Computed values

formula  symmetry  theory  remark  energy of mixing ΔE_mix (reference states: Cs2CdTiO4 and Tl2CdTiO4, both in space group I-4) [meV per atom]
Cd1 Cs1 O4 Ti1 Tl1  I-4, #82  DFT-PBEsol  doubtful: the cell and its end members may not have kept one structure  -3.547
Cs3TlCd2Ti2O8  P-4  r2SCAN50+SOC  doubtful: it includes the strain energy of another functional's geometry  2.392